Calculated properties

* protonolysis reaction TiBr$_4$ + CH$_3$CH(CH$_3$)OH → Ti(CH$_3$CH(CH$_3$)O)Br$_3$ + HBr in the gas phase: ωB97M-V//ωB97X-D3(BJ) (remark: this method missed its lab check on transition metals' reaction enthalpies) Gibbs energy of reaction at 200 °C and 1 bar -26.1 kJ/mol, Gibbs energy of reaction at 300 °C and 1 bar -24.2 kJ/mol, Gibbs energy of reaction at 400 °C and 1 bar -22.3 kJ/mol